* Zn/F co-substituted anatase TiO2 with 1 Zn on the Ti sublattice and 2 F on the O sublattice per 16 f.u., stress-free P-4m2 cell, most stable atomic arrangement found: r²SCAN+rVV10 (remark: not checked against measurements) O-projected weight of the valence band edge 0.81, Zn-projected weight of the valence band edge 0.14, Ti-projected weight of the valence band edge 0.05, Ti weight at the conduction band minimum (CBM) 0.97